DFT results

## Mo-Al compound MoAl₅ (P6₃22)
DFT-r2SCAN results
pressure coefficient of the highest zone-center phonon frequency: 4.39 cm⁻¹ per GPa
−∂ln ω/∂ln V of the highest-frequency phonon at Γ: 1.39
pressure coefficient of the highest-frequency Raman mode: 4.33 cm⁻¹ per GPa
minimum Grüneisen parameter of zone-center modes above 50 cm⁻¹: 1.13
bulk modulus under hydrostatic pressure: 133 GPa
frequency of the highest optical mode at q = 0 neglecting LO–TO splitting: 420 cm^-1

## BiTaO4 (P2/c)
DFT-r2SCAN results
pressure coefficient of the highest zone-center phonon frequency: 4.30 cm⁻¹ per GPa
−∂ln ω/∂ln V of the highest-frequency phonon at Γ: 0.70
pressure coefficient of the highest-frequency Raman mode: 3.57 cm⁻¹ per GPa
bulk modulus under hydrostatic pressure: 123 GPa
frequency of the highest optical mode at q = 0 neglecting LO–TO splitting: 760 cm^-1

## KBC₇ (P-6m2)
DFT-r2SCAN results
pressure coefficient of the highest zone-center phonon frequency: 7.89 cm⁻¹ per GPa
−∂ln ω/∂ln V of the highest-frequency phonon at Γ: 0.27
pressure coefficient of the highest-frequency Raman mode: 7.89 cm⁻¹ per GPa
minimum Grüneisen parameter of zone-center modes above 50 cm⁻¹: -0.06
bulk modulus under hydrostatic pressure: 52 GPa
frequency of the highest optical mode at q = 0 neglecting LO–TO splitting: 1516 cm^-1

## Ca₂YOF₅ (Imm2)
DFT-PBEsol results
pressure coefficient of the highest zone-center phonon frequency: 5.28 cm⁻¹ per GPa
−∂ln ω/∂ln V of the highest-frequency phonon at Γ: 1.10
pressure coefficient of the highest-frequency Raman mode: 5.28 cm⁻¹ per GPa
minimum Grüneisen parameter of zone-center modes above 50 cm⁻¹: 1.10
bulk modulus under hydrostatic pressure: 101 GPa
frequency of the highest optical mode at q = 0 neglecting LO–TO splitting: 486 cm^-1